{"formula": "YbWF₆", "sg": "Fm3̄m, no. 225", "xc": "DFT (r2SCAN)", "lowest optical phonon at the zone centre (negative if imaginary) [cm⁻¹]": 30.04}
{"formula": "Pt₇Cu", "sg": "Fm3̄m, no. 225", "xc": "EAM (force field)", "lowest optical phonon at the zone centre (negative if imaginary) [cm⁻¹]": 71.13}
{"formula": "In₅NP₃As", "sg": "Imm2, no. 44", "case": "under uniaxial strain of -1% in the [100] direction", "xc": "DFT (r2SCAN)", "lowest optical phonon at the zone centre (negative if imaginary) [cm⁻¹]": 46.43}
{"formula": "Cd₃MgSe₃Te", "sg": "P3m1, no. 156", "xc": "DFT (PBEsol)", "lowest optical phonon at the zone centre (negative if imaginary) [cm⁻¹]": 26.60}
{"formula": "Sc3HfZn4", "sg": "P4/mmm", "xc": "MACE-MPA-0 (machine-learned potential)", "lowest optical phonon at the zone centre (negative if imaginary) [cm⁻¹]": 68.80}
{"formula": "MgZn2SSe2", "sg": "P3m1", "case": "on the lattice of MgCd2SSe2", "xc": "PET-OMat-S (machine-learned potential)", "lowest optical phonon at the zone centre (negative if imaginary) [cm⁻¹]": -53.55}
{"formula": "arsenopyrite-type FeAsTe", "xc": "hybrid DFT (HSE06)", "lowest optical phonon at the zone centre (negative if imaginary) [cm⁻¹]": 107.4}
{"formula": "Pb₃SnS₄", "sg": "C2/m, no. 12", "xc": "DFT (r2SCAN)", "lowest optical phonon at the zone centre (negative if imaginary) [cm⁻¹]": -48.44}
{"formula": "TlMnF₆", "sg": "R3̄, no. 148", "xc": "DFT (PBEsol)", "lowest optical phonon at the zone centre (negative if imaginary) [cm⁻¹]": 83.76}
{"formula": "VRu", "sg": "Cmmm, no. 65", "xc": "DFT (r2SCAN)", "lowest optical phonon at the zone centre (negative if imaginary) [cm⁻¹]": 79.24}
{"formula": "Y₂RuNiZn", "sg": "Imm2, no. 44", "case": "+2% (001) biaxial strain, out-of-plane dimension fixed", "xc": "DFT (PBEsol)", "lowest optical phonon at the zone centre (negative if imaginary) [cm⁻¹]": 91.69}
{"formula": "Cu₂InGaTe₄", "sg": "I4̄2m, no. 121", "xc": "DFT (PBEsol)", "lowest optical phonon at the zone centre (negative if imaginary) [cm⁻¹]": 47.96, "mean lattice thermal conductivity at 300 K [W/(m K)]": 9.338, "lattice thermal conductivity along the c axis at 300 K [W/(m K)]": 8.633, "mean lattice thermal conductivity at 300 K with a single isotope of each element [W/(m K)]": 9.505}
{"formula": "Cd₂HgZnTe₄", "sg": "P3m1, no. 156", "case": "shear strain of +6.75% between the [0001] and [112̄0] directions", "xc": "DFT (PBEsol)", "lowest optical phonon at the zone centre (negative if imaginary) [cm⁻¹]": 19.20}
{"formula": "Hf₂Pt₃", "sg": "I4/mmm, no. 139", "xc": "DFT (r2SCAN)", "lowest optical phonon at the zone centre (negative if imaginary) [cm⁻¹]": 72.97}
{"formula": "FeMn3B2", "sg": "Fmm2", "case": "+2% biaxial strain in the (001) plane, other dimensions held", "xc": "DFT (PBEsol)", "lowest optical phonon at the zone centre (negative if imaginary) [cm⁻¹]": 236.5}
{"formula": "Al₅PBi₂Sb₂", "sg": "R3m, no. 160", "case": "+1.6% (0001) biaxial strain", "xc": "DFT (PBEsol)", "lowest optical phonon at the zone centre (negative if imaginary) [cm⁻¹]": 28.15}